DFT results

* amorphous HfO2 with 6.7 OH/nm², reaction O-[C3H9Si]* + Hf(OiPr)4 → O-Hf(OiPr)3* + [C3H9Si]OiPr (Hf(OiPr)4 = tetraisopropoxohafnium) at a full inhibitor layer of (dimethylamino)trimethylsilane (bound by SiMe3(NMe2) + H* → SiC3H9* + C2H7N; 2.5 per nm²), 1.19 nm² cell: ωB97M-V//r²SCAN+rVV10 (remark: not checked against measurements; crowded by its periodic images; one patch of a glass that a learned potential made) activation energy Ea referenced to the adsorbed state 1.09 eV